{"compound": "diamond cubic Si", "space_group": "Fd-3m", "system": "Au on Si's site next to interstitial vanadium (V, which isn't a vacancy), charge -1, spin 3/2, about C3v symmetry, nucleus: Si with 4 Si at 2.34 to 2.36 Å, 5.97 Å from the atom with the most spin, mean of 3 alike", "method": "HSE06", "remark": "sensitive to the k-mesh; the isotropic part lacks core polarization", "isotropic hyperfine constant a(²⁹Si) [MHz]": -4.56, "b(²⁹Si) (A∥ = a + 2b) [MHz]": -0.36}
{"compound": "4H-SiC", "space_group": "P63mc, hexagonal", "system": "chlorine-boron pair (Cl_C–B_Si), 4H polytype, charge +1, spin 1/2, on the hexagonal site of C and the quasi-cubic site of Si, about C1 symmetry, nucleus: Si with 4 C at 1.87 to 1.90 Å, 3.14 Å from the atom with the most spin", "method": "DD-PBE0 on HSE06 geometries", "remark": "rough, as it's sensitive to the k-mesh; the isotropic part lacks core polarization", "isotropic hyperfine constant a(²⁹Si) [MHz]": -24.9, "b(²⁹Si) (A∥ = a + 2b) [MHz]": -1.21}